formula  symmetry  case  theory  remark  result
the gas-phase ion-pair formation e⁻ + Al(allyl)3 → Al(allyl)2⁺ + allyl⁻ + e⁻  -  -  ωB97M-V//ωB97X-D3(BJ)  not checked against measurements  thermochemical reaction threshold ΔE(0 K) 8.02 eV
the gas-phase dissociation GaEtCl2 → GaEtCl + Cl  -  -  PBE0-D3(BJ)//ωB97X-D3(BJ)  not checked against measurements  bond dissociation energy D_0 4.30 eV
CH3NCH2 adsorbed on Si-terminated TiSi(210) (axes b < c < a)  -  -  r²SCAN+rVV10//rev-vdW-DF2  the same calculation in rev-vdW-DF2 missed its lab check on binding energies  harmonic Gibbs free energy of adsorption at 10 Pa and 200 °C -0.41 eV; harmonic Gibbs free energy of adsorption at 10 Pa and 300 °C -0.13 eV; harmonic Gibbs free energy of adsorption at 10 Pa and 400 °C 0.14 eV
molybdenum (Mo)  Im-3m  Brᵢ migration, Br₂ pressure of 1 bar, dilute limit assumed, compound phases excluded  r²SCAN+rVV10 + harmonic transition-state theory on rescaled r²SCAN geometries and vibrations  not checked against measurements; the small cell strains the interstitial, raising its energy; the small cell strains the saddle, raising its energy; rough, as the barrier is comparable to kT  log10 permeability in atoms/(m·s) at 100 °C -99.7; log10 permeability in atoms/(m·s) at 400 °C -47.8; log10 permeability in atoms/(m·s) at 800 °C -23.6
SiI₂OH adsorbate on a Mo/Si-terminated (110) slab of tetragonal MoSi₂  -  -  r²SCAN+rVV10//rev-vdW-DF2  the same calculation in rev-vdW-DF2 missed its lab check  reaction energy of formation from gaseous H₂O, SiH₄, HI and H₂ -4.85 eV
gas-phase dissociative electron attachment e⁻ + HfCp(NH2) → HfCp⁻ + NH2  -  -  r²SCAN-D4//ωB97X-D3(BJ)  not checked against measurements  thermochemical reaction threshold ΔE(0 K) 3.88 eV
CH₃CCHCCH₃ on oxygen-covered, Al-terminated θ-CuAl₂(001) (O coverage 10.9 nm⁻²)  -  periodic surface cell of 1.46 square nanometres  r²SCAN+rVV10//rev-vdW-DF2  the same calculation in rev-vdW-DF2 missed its lab check on clean surfaces; the surface itself rearranges; the layer has a lower arrangement that the search missed; may include a further rebuilding of the surface  formation energy referenced to gas-phase CH₄ and H₂ 5.42 eV; E_ads − E_ads(clean surface), positive if weaker 0.52 eV
diamond cubic Si  Fd-3m  B on Si's site next to S on Si's site, charge +1, C3v symmetry  r²SCAN  -  mean B–Si distance over 3 neighbors of the defect B atom in a 64-site cell with one k-point 2.046 Å; mean S–Si distance over 3 neighbors of the defect S atom in a 64-site cell with one k-point 2.335 Å; total magnetic moment (spin contribution) 0 Bohr magnetons